Calculated properties

wurtzite CoO(0001) with 5.7 bridging OH per nm² (a model of cobalt's native oxide), reaction O-[C6H11]* + Ru(EtCp)2 → O-Ru(EtCp)* + [C6H11]EtCp* (Ru(EtCp)2 = bis(ethylcyclopentadienyl)ruthenium) at a full inhibitor layer of 3-hexyne (bound by hexyne + H* → C6H11*; 2.8 per nm²), less one molecule per cell,, 1.40 nm² cell, gas at 10 Pa by transition-state theory on rev-vdW-DF2//r²SCAN+rVV10 (remark: not checked against measurements; a higher saddle may lie on the way; an unconfirmed saddle; this method nearly closes the oxide's gap; with estimated vibrations) => log10 of the rate constant of the reaction from the adsorbed state in s⁻¹ (250 °C) -17.1
amorphous Al2O3 with 7.2 OH per nm², reaction O-H* + InCp → O-In* + CpH (InCp = (cyclopentadienyl)indium) at a full inhibitor layer of (dimethylamino)trimethylsilane (bound by SiMe3(NMe2) + H* → SiC3H9* + C2H7N; 2.7 per nm²), less one molecule per cell,, 1.11 nm² cell, gas at 10 Pa by transition-state theory on r²SCAN+rVV10 (remark: not checked against measurements; one patch of a glass that a learned potential made; the slab has a lower form; with estimated vibrations) => log10 of the net rate per site in s⁻¹, ignoring competing reactions (150 °C) 1.1, log10 of the net rate per site in s⁻¹, ignoring competing reactions (250 °C) 0.9, log10 of the net rate per site in s⁻¹, ignoring competing reactions (350 °C) 0.8
disordered RuO2 layer on Ru(0001), with 3.8 OH per nm² (a model of ruthenium's native oxide), bis(cyclopentadienyl)ruthenium adsorbed, 1.57 nm² cell by r²SCAN+rVV10 (remark: one patch of a glass that a learned potential made) => shortest distance from the molecule's Ru to the surface's H 2.52 Å, net Bader charge of the adsorbed molecule 0.14 e
TiN(100) (clean surface), reaction [C4H9S]* + ZnEt2 → Et* + [C4H9S]ZnEt (ZnEt2 = diethylzinc) at a full inhibitor layer of butanethiol (bound by BuSH → C4H9S* + ½ H2; 5.6 per nm²), 1.78 nm² cell, gas at 10 Pa by transition-state theory on optB88-vdW//r²SCAN+rVV10 (remark: not checked against measurements; from a constrained structure, not a true saddle; its electronic state is in doubt; the products lie above the transition state; the reference layer relaxed to a lower form; the top may be a constrained point on the way into the layer; with estimated vibrations) => Arrhenius activation energy of the reaction from the adsorbed state (250 °C) 1.87 eV, log10 of the rate constant of the reaction from the adsorbed state in s⁻¹ (250 °C) -4.7
m-ZrO₂(-111) hydroxylated with 4.5 bridging OH nm⁻², reaction O-H* + Mo(cht)(CO)3 → O-Mo(CO)3(cht·H)* (Mo(cht)(CO)3 = tricarbonyl(cycloheptatriene)molybdenum), 1.33 nm² cell by HSE06-D3(BJ)//r²SCAN+rVV10 (remark: not checked against measurements) => reaction energy (from the separated reactants to the adsorbed products) -0.81 eV
amorphous HfO2 with 6.7 OH per nm², MoCl5 adsorbed on a full inhibitor layer of bis(dimethylamino)dimethylsilane (bound by SiMe2(NMe2)2 + H* → SiC4H12N* + C2H7N; 1.7 per nm²), less one molecule per cell,, 1.19 nm² cell by HSE06-D3(BJ)//r²SCAN+rVV10 (remark: not checked against measurements; its electronic state is in doubt; one patch of a glass that a learned potential made) => molecular adsorption energy (negative if bound) -1.11 eV
bare ruthenium(0001), reaction [C8H18O3P]H* + Ru(EtCp)2 → [C8H18O3P]Ru(EtCp)* + EtCpH (Ru(EtCp)2 = bis(ethylcyclopentadienyl)ruthenium) at a full inhibitor layer of octylphosphonic acid (bound by OctPO3H2 → PC8H18O3* + ½ H2; 5.7 per nm²), 1.57 nm² cell, gas at 10 Pa by transition-state theory on r²SCAN+rVV10 (remark: not checked against measurements; a lower path may exist; an inhibitor lifts off the surface, over an unknown barrier; from a constrained structure, not a true saddle; the final products' energy is unknown; with estimated vibrations) => log10 of the net rate per site in s⁻¹, ignoring competing reactions (150 °C) -129.8, log10 of the net rate per site in s⁻¹, ignoring competing reactions (250 °C) -105.3, log10 of the net rate per site in s⁻¹, ignoring competing reactions (350 °C) -88.6
bare W(110), H2O adsorbed on a full inhibitor layer of trimethylamine (bound by NMe3 → C3H8N* + ½ H2; 3.4 per nm²), 1.48 nm² cell by rev-vdW-DF2//r²SCAN+rVV10 (remark: r2SCAN+rVV10 missed its lab check on layers' densities and losses) => molecular adsorption energy (negative if bound) -0.23 eV
(2×1) oxygen-covered Mo(110) surface (½ ML in threefold sites), MoCl5 adsorbed, 1.12 nm² cell by transition-state theory on rev-vdW-DF2//r²SCAN+rVV10 (remark: not checked against measurements; includes a rearrangement of the surface; the adsorbed molecule has a nearly broken bond) => Arrhenius activation energy of molecular desorption (250 °C) 2.56 eV, log10 of the rate constant of molecular desorption in s⁻¹ (150 °C) -12.8, log10 of the rate constant of molecular desorption in s⁻¹ (250 °C) -6.9, log10 of the rate constant of molecular desorption in s⁻¹ (350 °C) -3.0, log10 of the rate constant of molecular desorption in s⁻¹ (450 °C) -0.2
amorphous Si₃N₄ with surface densities of 4.3 NH₂ and 4.3 NH per nm², HfCl4 adsorbed on a full inhibitor layer of pinacolborane (bound by HBpin + H* → BC6H12O2* + H2; 1.7 per nm²), 1.16 nm² cell by optB88-vdW//r²SCAN+rVV10 (remark: not checked against measurements; one patch of a glass that a learned potential made; the slab has a lower form) => molecular adsorption energy (negative if bound) -1.62 eV
Cu₂O(100) with bridging OH at an areal density of 5.6/nm², standing in for copper's native oxide, reaction O-[C6H11]* + Ru(EtCp)2 → O-Ru(EtCp)* + [C6H11]EtCp (Ru(EtCp)2 = bis(ethylcyclopentadienyl)ruthenium) at a full inhibitor layer of 3-hexyne (bound by hexyne + H* → C6H11*; 2.8 per nm²), 1.43 nm² cell by r²SCAN+rVV10 (remark: not checked against measurements; from a constrained structure, not a true saddle) => transition-state energy (relative to the separated reactants) 4.29 eV, activation barrier (from the adsorbed state) 5.07 eV
amorphous SiO2 with 4.1 OH per nm², reaction O-[C3H9Si]* + Al(iBu)3 → O-Al(iBu)2* + [C3H9Si]iBu (Al(iBu)3 = triisobutylaluminium) at a full inhibitor layer of (dimethylamino)trimethylsilane (bound by SiMe3(NMe2) + H* → SiC3H9* + C2H7N; 2.8 per nm²), less one molecule per cell,, 1.45 nm² cell by optB88-vdW//r²SCAN+rVV10 (remark: not checked against measurements; one patch of a glass that a learned potential made; the slab has a lower form) => transition-state energy (relative to the separated reactants) 1.05 eV, activation barrier (from the adsorbed state) 2.40 eV
bare copper(111), inhibitor layer of dichlorodimethylsilane (bound by SiMe2Cl2 → SiC2H6Cl* + Cl*), 1.48 nm² cell by optB88-vdW//r²SCAN+rVV10 (remark: r2SCAN+rVV10 missed its lab check on layers' densities and losses; this layer may not form) => saturation coverage (until sites run out or further molecules gain over 0.5 eV less than the first) 2.0 molecules per nm²
a-WO₃ vs. a-SiO₂ substrate pair (the former modeling W native oxide with 4.1 OH/nm², the latter with 4.1 OH/nm²), initial uptake of tetrakis(dimethylamido)molybdenum with no inhibitor, precursor at 10 Pa by transition-state theory on optB88-vdW//r²SCAN+rVV10 (no better than guessing on published processes) (remark: r2SCAN+rVV10 missed its lab check on sticking probabilities; first steps on ideal surfaces, not a film's selectivity; one patch of a glass that a learned potential made; the slab has a lower form; this approach missed its lab check on selectivity; uptake on SiO2 may be too high) => log10 of the uptake rate on oxidised W over that on SiO2 (150 °C) 0.0, log10 of the uptake rate on oxidised W over that on SiO2 (250 °C) 0.0, log10 of the uptake rate on oxidised W over that on SiO2 (350 °C) 0.0
(0001) facet of hexagonal La₂O₃ bearing 10.0 hydroxyl (OH) groups per square nanometer, reaction [C4H9S]* + Hf(NMe2)4 → NMe2* + [C4H9S]Hf(NMe2)3 (Hf(NMe2)4 = tetrakis(dimethylamido)hafnium) at a full inhibitor layer of butanethiol (bound by BuSH + OH* → C4H9S* + H2O; 5.8 per nm²), 1.20 nm² cell, gas at 10 Pa by transition-state theory on ωB97M-V//r²SCAN+rVV10 (remark: not checked against measurements; from a constrained structure, not a true saddle; the slab has a lower form; the surface has many forms, and lower ones may exist; with estimated vibrations) => Arrhenius activation energy of the reaction from the adsorbed state (250 °C) 9.06 eV, log10 of the rate constant of the reaction from the adsorbed state in s⁻¹ (250 °C) -80.1, log10 of the reaction probability per collision (250 °C) -93.6
bare NiSi(010) surface, indexed in Pnma with b as the shortest axis, reaction Ru(EtCp)2 → Ru(EtCp)* + EtCp* (Ru(EtCp)2 = bis(ethylcyclopentadienyl)ruthenium), 1.13 nm² cell by optB88-vdW//r²SCAN+rVV10 (remark: not checked against measurements; the slab has a lower form) => reaction energy (from the separated reactants to the adsorbed products) -2.87 eV
bare cubic TaN(100), distorted, reaction [C2H3O2]* + Ta(NMe2)5 → NMe2* + [C2H3O2]Ta(NMe2)4* (Ta(NMe2)5 = pentakis(dimethylamido)tantalum) at a full inhibitor layer of acetic acid (bound by AcOH → C2H3O2* + ½ H2; 5.2 per nm²), 1.54 nm² cell by r²SCAN+rVV10 (remark: not checked against measurements; a structure isn't fully relaxed; from a constrained structure, not a true saddle; its electronic state is in doubt; the ideal slab's distortion is peculiar to this cell) => activation barrier (from the adsorbed state) 4.03 eV
amorphous WO3 with 4.1 OH per nm² (a model of tungsten's native oxide), reaction MoO2(acac)2 → MoO2(acac)* + acac* (MoO2(acac)2 = bis(acetylacetonato)dioxomolybdenum), 1.46 nm² cell, gas at 10 Pa by transition-state theory on ωB97M-V//r²SCAN+rVV10 (remark: r2SCAN+rVV10 missed its lab check on sticking probabilities; a higher saddle may lie on the way; an approximate top, which may be no true saddle; one patch of a glass that a learned potential made; the product can fall back, so it assumes a further step that takes 1 s; with estimated vibrations) => log10 of the net rate per site in s⁻¹, ignoring competing reactions (150 °C) 2.0, log10 of the net rate per site in s⁻¹, ignoring competing reactions (250 °C) -0.4, log10 of the net rate per site in s⁻¹, ignoring competing reactions (350 °C) -3.1, log10 of the net rate per site in s⁻¹, ignoring competing reactions (450 °C) -5.1
Si(110) covered by a monolayer of hydrogen (one atom bound to each uppermost Si), reaction Si-H* + Hf(MeCp)2Me(OMe) → Si-Me* + HfH(MeCp)2(OMe) (Hf(MeCp)2Me(OMe) = methoxo(methyl)bis(methylcyclopentadienyl)hafnium), 1.25 nm² cell by optB88-vdW//r²SCAN+rVV10 (remark: not checked against measurements) => reaction energy (from the separated reactants to the adsorbed products) -1.13 eV, reaction energy (from the separated reactants to the separated products) -0.20 eV, desorption energy of the gaseous product 0.93 eV
non-crystalline InGaZnO₄ with 6.9 surface OH groups per square nanometer, reaction O-H* + RuO4 → O-RuO3(OH)*, 1.16 nm² cell, gas at 10 Pa by transition-state theory on HSE06-D3(BJ)//r²SCAN+rVV10 (remark: r2SCAN+rVV10 missed its lab check on sticking probabilities; its electronic state is in doubt; one patch of a glass that a learned potential made; the slab has a lower form; with estimated vibrations) => log10 of the rate constant of the reaction from the adsorbed state in s⁻¹ (250 °C) -1.7
Si₀.₅Ge₀.₅(100) with OH on the Si end and H on the Ge end of each dimer, placed on alternate sides of the row, reaction Ge-H* + MoO2Cl2 → Ge-MoO2Cl* + HCl, 1.22 nm² cell by HSE06-D3(BJ)//r²SCAN+rVV10 (remark: r2SCAN+rVV10 missed its lab check on barriers; a lower path may exist; a lower, reacted state exists; one random arrangement of the alloy) => activation barrier (from the adsorbed state) 1.17 eV
wurtzite CoO(0001) with 5.7 bridging OH per nm² (a model of cobalt's native oxide) versus amorphous SiO2 with 4.1 OH per nm², initial uptake of (1-ethyl-1,4-cyclohexadiene)(ethylbenzene)ruthenium with no inhibitor, precursor at 10 Pa by transition-state theory on HSE06-D3(BJ)//r²SCAN+rVV10 (no better than guessing on published processes) (remark: r2SCAN+rVV10 missed its lab check on sticking probabilities; first steps on ideal surfaces, not a film's selectivity; one patch of a glass that a learned potential made; the limits are for a further step that takes 1 s or no time; the reference surface relaxed to a lower form; the slab has a lower form; this approach missed its lab check on selectivity; uptake on SiO2 is rough; uptake on oxidised Co may be too low) => lower limit of log10 of the uptake rate on oxidised Co over that on SiO2 (150 °C) -11.1, lower limit of log10 of the uptake rate on oxidised Co over that on SiO2 (250 °C) -9.7, lower limit of log10 of the uptake rate on oxidised Co over that on SiO2 (350 °C) -8.2, upper limit of log10 of the uptake rate on oxidised Co over that on SiO2 (150 °C) -6.0, upper limit of log10 of the uptake rate on oxidised Co over that on SiO2 (250 °C) -1.8, upper limit of log10 of the uptake rate on oxidised Co over that on SiO2 (350 °C) -0.1